Computed values

Gd3ScO6 in R-3, at 600 K; DFT (r2SCAN); wavenumber below which vibrational modes carry 50% of the heat current 52 cm⁻¹; wavenumber below which vibrational modes carry 90% of the heat current 111 cm⁻¹
A15 Cr3Ge, at T = 600 K; DFT (r2SCAN); wavenumber below which vibrational modes carry 50% of the heat current 134 cm⁻¹; wavenumber below which vibrational modes carry 90% of the heat current 236 cm⁻¹
orthorhombic Tb2TiO5, at T = 300 K; DFT (r2SCAN); wavenumber below which vibrational modes carry 50% of the heat current 51 cm⁻¹; wavenumber below which vibrational modes carry 90% of the heat current 138 cm⁻¹
NbP2O7 in P21, at T = 600 K; DFT (r2SCAN); wavenumber below which vibrational modes carry 50% of the heat current 62 cm⁻¹; wavenumber below which vibrational modes carry 90% of the heat current 312 cm⁻¹
TlNdMo2O8 in P4/nnc, at T = 300 K; DFT (r2SCAN); wavenumber below which vibrational modes carry 50% of the heat current 83 cm⁻¹; wavenumber below which vibrational modes carry 90% of the heat current 311 cm⁻¹
SrDy2O4 in Pnma, at T = 600 K; DFT (r2SCAN); wavenumber below which vibrational modes carry 50% of the heat current 59 cm⁻¹; wavenumber below which vibrational modes carry 90% of the heat current 150 cm⁻¹
Lu5Y3O12 in I212121, at T = 600 K; DFT (r2SCAN); wavenumber below which vibrational modes carry 50% of the heat current 50 cm⁻¹; wavenumber below which vibrational modes carry 90% of the heat current 94 cm⁻¹
AuAsS in Pca21, at T = 300 K; r2SCAN+rVV10; wavenumber below which vibrational modes carry 50% of the heat current 37 cm⁻¹; wavenumber below which vibrational modes carry 90% of the heat current 82 cm⁻¹